Computed values

[r2SCAN+rVV10] chalconatronite (Na2Cu(CO3)2·3H2O): computed minimum vertical gap between the valence and conduction bands = 1.65 eV
[r²SCAN] CaYNi2 (Amm2) (remark: metallic, and in good metals electrons carry most of the heat): bulk-to-shear modulus ratio = 2.12, speed of longitudinal sound waves = 4.31 km s⁻¹, shear-wave speed c_s = 2.32 km s⁻¹, Debye sound velocity v_D = 2.59 km s⁻¹, Debye temperature (Θ_D) = 280 K, minimum lattice thermal conductivity = 0.66 W/(m·K)